* the gas-phase protolysis ScHBr2 + H2 → ScH2Br + HBr: ωB97X-D3(BJ) Sc-Br distance (reacting bond in the first reactant) 2.43 Å, Sc-Br Mayer bond order (reacting bond in the first reactant) 1.06, Hirshfeld charge on the Sc in the first reactant 0.65 e, H-H distance (reacting bond in the second reactant) 0.76 Å, H-H Mayer bond order (reacting bond in the second reactant) 1.00
* diamond (Fd-3m) with Te on 1.56% of the C sites (2.8×10²¹ cm⁻³), periodic array of neutral dopants, at the undoped r2SCAN lattice, site symmetry 3m: r2SCAN meta-GGA (remark: not checked against measurements; another form is close in energy, and other methods may prefer it) mean nearest-neighbor distance of Te 1.916 Å, shortest nearest-neighbor distance of Te 1.904 Å, longest nearest-neighbor distance of Te 1.954 Å, displacement of Te from the lattice site 0.24 Å, mean nearest-neighbor distance of the replaced atom in the undoped host 1.541 Å, computed change in the band gap from the dopants' lattice strain alone -0.124 eV
* a-HfO2 on a-InGaZnO4, O atom (bonded to 2 Zn at 1.87 to 2.12 Å, 1 Ga at 1.90 Å and 1 In at 2.29 Å; 4.5 Å from the defect's centre; 1.4 Å into the amorphous InGaZnO4 from the interface) at an O vacancy (charge +2; 2.4 Å into the amorphous InGaZnO4 from the interface) in a stack: r2SCAN ΔSCF on HSE06 geometries (remark: atoms' shifts narrowly missed their lab check; one small model of the interface; includes a wider rearrangement of the stack; atoms move off their sites) core-level O 1s binding-energy shift (relative to the same atom without the defect) 0.81 eV
* corundum (alumina), substitutional chromium on the aluminum site (Cr_Al), charge -2, spin 5/2, about C3 symmetry, nucleus: Al with 6 O at 1.80 to 2.10 Å, 2.87 Å from the atom with the most spin, mean of 3 alike: HSE06 hybrid DFT (remark: the sign means little, as η is near 1) quadrupole coupling eQVzz/h of ²⁷Al -3.38 MHz, field-gradient asymmetry η 0.92
* reaction Hf(N(CH3)2)2(NH2)(Cp)* + H* → Hf(N(CH3)2)(NH2)(Cp)* + HN(CH3)2* on Hf/N-terminated HfN(100): optB88-vdW//rev-vdW-DF2 (remark: this method puts whole depositions too far uphill) reaction energy (each species adsorbed separately) 0.41 eV
* Hf(NEtMe)4 adsorbed on α-cristobalite SiO2(101) with 4.9 F per nm², coverage 0.61 per nm², intact: ωB97M-V//r2SCAN+rVV10 (remark: not checked against measurements) adsorption energy (negative if bound) -1.02 eV
* Rh(cyclo[C(CH2)CHCHCHCH]) on O-precovered Rh(211) (5.6 O atoms/nm²), supercell area of 1.07 nm²: rev-vdW-DF2 (remark: the search may have missed a lower arrangement of the layer) net Bader charge on the adsorbate 0.31 e, work function change on adsorption -1.09 eV, highest harmonic wavenumber of the adsorbate 3158 cm-1
* a-InGaZnO (In:Ga:Zn = 4:1:1), O atom (of a hydroxyl; neighbours In at 2.14 Å (which has 6 O), In at 2.21 Å (5 O); H at 0.985 Å; 0.99 Å from the defect) at interstitial H (charge -1; as a hydroxyl; nearest metals In at 2.6 Å, In at 2.7 Å, In at 2.7 Å, In at 3.0 Å and In at 3.1 Å): LAK ΔSCF on r2SCAN geometries (remark: a learned potential made the glass; it may ionize in a larger cell; metals trap two of the electrons, and in HSE06 such forms are almost never as stable as charge +1; without the cell's charged background, about 0.2 eV higher per unit of positive charge) core-level O 1s binding-energy shift (relative to its element's mean in the defect-free film) 0.98 eV
* the gas-phase protolysis WCl5F + HF → WCl4F2 + HCl: CCSD(T)//ωB97X-D3(BJ) (remark: the same calculation in ωB97M-V missed its lab check on transition metals' reaction enthalpies) reaction enthalpy at 298 K -28.1 kJ/mol
* wurtzite aluminum nitride [P6_3mc, #186], scandium-yttrium pair (Sc_Al–Y_Al), charge -1, spin 1/2, about C1 symmetry, nucleus: Y with 5 N at 2.15 to 3.00 Å, part of the defect, 3.05 Å from the atom with the most spin: DD-PBE0 on HSE06 geometries (remark: hardly checked against measurements for such a metal; the isotropic part lacks core polarization) isotropic ⁸⁹Y hyperfine coupling a -37.1 MHz, axial ⁸⁹Y hyperfine coupling b (A∥ = a + 2b) -10.9 MHz
* CFCCHC(CF2)O(ads) → CF2CCHCCF(ads) + O(ads) on Al/Cu-terminated θ-CuAl2(101): harmonic transition-state theory on optB88-vdW//rev-vdW-DF2 (remark: the same calculation in rev-vdW-DF2 missed its lab check on barriers; the surface itself rearranges) log10 of the forward rate constant in s⁻¹ (200 °C) 8.1, log10 of the forward rate constant in s⁻¹ (300 °C) 9.1, log10 of the forward rate constant in s⁻¹ (400 °C) 9.8
* monoclinic zirconia [P2_1/c, #14], lanthanum-silicon pair (La_Zr–Si_Zr), lowest-energy configuration for each charge state: DD-r2SCAN (remark: not checked against measurements) relaxation volume (charge -1, Fermi level at the valence band top) 14.4 Å³, relaxation volume (charge -1, Fermi level at the conduction band bottom) 14.1 Å³, slope of the formation energy with tensile biaxial strain in the (001) plane (charge -1, Fermi level at the valence band top) -148 meV/%, slope of the formation energy with tensile strain under uniaxial stress along [100] (charge -1, Fermi level at the valence band top) -176 meV/%
* amorphous Ga-Zn oxide (Ga:Zn = 1:5), Ga atom (bonded to 4 O; to 5 O without the defect; 2.47 Å from the defect) at an O vacancy with one H 2.6 Å away (charge -1; as H on metal; the missing O was bonded to 1 Ga and 2 Zn; the metals nearest to the vacant site are Zn at 1.4 Å, Zn at 1.5 Å, Zn at 1.8 Å, Ga at 2.5 Å and Zn at 2.9 Å): HSE06 on r2SCAN geometries (remark: such values missed their lab check; a learned potential made the glass; it may ionize in a larger cell; metals trap two of the electrons, and in HSE06 such forms are almost never as stable as charge +1) quadrupole coupling C_Q of ⁷¹Ga 17.1 MHz
* loss of one F atom from adsorbed PF2O to the Co(0001) surface, leaving PFO* and F*: rev-vdW-DF2 (remark: not checked against measurements) reaction energy (each species adsorbed separately) 0.30 eV
* GaN(10-10) with a 1:1 F:Ga and 1:1 H:N top-layer termination, after HF adsorption of 1.0 nm⁻², reaction HF(g) → HF(surface, split or whole), 0.99 nm² supercell: rev-vdW-DF2//r2SCAN+rVV10 (remark: not checked against measurements) mean reaction energy (from zero up to this coverage) -0.50 eV
* TiSi2 [Cmcm], Pd on Si's site, the lowest of the inequivalent sites: PBEsol on r2SCAN geometries (remark: not checked against measurements) solution energy (against bulk Pd and bulk Si) -0.54 eV